First-principles data

Si on C's site near the interface of SiO2 on the polar faces of 4H-SiC, 0.4 Å into the 4H-SiC from interface 2, the C face, (000-1), of 4H-SiC against SiO2, at a site bonded to 4 Si by r²SCAN (remark: one site in one model; one charge is only metastable; includes a wider rearrangement of the stack; not converged with the cell's size; the same calculation in HSE06 missed its lab check) → transition level above valence band of 4H-SiC (0/-2) 3.27 eV